Calculated properties

electron-impact ion-pair formation from gas-phase Ni(C2H4)(CO)2 producing Ni(CO)2⁻ and C2H4⁺ by CCSD(T)//ωB97X-D3(BJ) (remark: not checked against measurements; some of this molecule's thresholds have a large triples correction; spin-contaminated) => thermochemical threshold energy at 0 K 11.58 eV
an extra N atom in amorphous Ti35Si22N43, mean over cells, without zero-point energy by PBEsol on rescaled r2SCAN geometries (remark: not checked against measurements; a most stable site has a host atom moved to another place, and a lower one may have been missed; a learned potential made the glass) => solution energy at the most stable site (per atom, from N2 gas) -1.97 eV
a-InGaZnO4 terminated by OH at an areal density of 6.9 nm⁻², band of the torsion of OH bonded to Ga (one mode per cell) at the reacting site before the step O-H* + MoO2Cl2 → O-MoO2Cl* + HCl, A_cell = 1.2 nm² by r2SCAN+rVV10 (remark: not checked against measurements; one small patch, and a learned potential made the glass) => infrared intensity (per cell, field normal to the surface) 17 km/mol
a free-standing (001) film of 6 cation layers cut from polar orthorhombic (Pca21) ZrO2, polar axis c, with 1 HF taken up on each face per 27 Å² cell, faces named by its polarization as cut by PBEsol on r2SCAN+rVV10 geometries (remark: not checked against measurements; the film left that phase as it relaxed, and what it became depends on the search; rough, as the bare film leaves this phase) => energy change from the bare film (per HF taken up, negative if favorable) -2.223 eV
amorphous phase of In-Ga-Zn-O with 2:3:1 cation stoichiometry, O atom (bonded to 3 In and 1 Ga; 2.66 Å from the defect) at an O vacancy (charge +2; the missing O was bonded to 2 In and 2 Ga; nearest metals Ga at 2.4 Å, In at 2.5 Å, Ga at 2.6 Å, In at 2.9 Å and In at 3.6 Å) by DFT (r2SCAN) (remark: not checked against measurements; a learned potential made the glass; without the cell's charged background, about 0.2 eV higher per unit of positive charge; with the core hole its sign may differ) => initial-state O 1s binding-energy shift (relative to its element's mean in the defect-free film) 0.38 eV, initial-state O 1s binding-energy shift (relative to the same atom without the defect) 0.42 eV
α-cristobalite SiO2(101) with 4.9 single silanols per nm², surface O atom (bonded to H and Si, and to Sn of the adsorbate; donating an H bond to O; level with the adsorbate-free surface's top heavy atom) beside intact adsorbed SnCl2, coverage 0.61 per nm² by r2SCAN ΔSCF on r2SCAN+rVV10 geometries (remark: its lab check passed, but had no case like this) => core-level O 1s binding energy (from the vacuum level of the adsorbate-free surface, calibrated to one measured line) 539.25 eV, core-level O 1s binding-energy shift (relative to the substrate's own line) 1.27 eV, initial-state part of the O 1s shift (relative to the substrate's own line) 1.32 eV, final-state (screening) part of the O 1s shift (relative to the substrate's own line) -0.05 eV
Al2SbAs (space group P-4m2), interstitial Ar, an ordered alloy, with the pure elements as reservoirs by hybrid DFT (HSE06) (remark: a lower state may be missing; not checked against measurements) => formation energy with Fermi level in mid gap 3.87 eV, most stable charge with Fermi level in mid gap 0.00 e, formation energy with Fermi level at valence band top (charge +2) 3.82 eV, formation energy with Fermi level at valence band top (charge 0) 3.87 eV
HfS2:Cl (space group P-3m1) with Cl substituting 1.04% of S, [Cl_S] = 3.1×10²⁰ cm⁻³, non-SOC calculation, bulk layered phase, ordered array of charge-neutral dopants, undoped lattice constants from r2SCAN+rVV10 by r2SCAN on r2SCAN+rVV10 geometries (remark: the same calculation in HSE06 missed its lab check) => calculated change in the band gap on doping (between the host-like band edges) 0.001 eV